ωB97M-V//ωB97X-D3(BJ) run on gas-phase reaction Ti(N(CH3)2)4 + Si(NH2)4 → Ti(N(CH3)2)3(NH2) + Si(NH2)3(N(CH3)2), second reactant: a molecular model of an amino group; surface modeled: silicon nitride (remark: not checked against measurements; DFT didn't confirm the whole path; a lower saddle may exist) finished: enthalpy of the singlet transition state for step 2 of 2 relative to the separated reactants at 298 K = 31.3 kJ mol⁻¹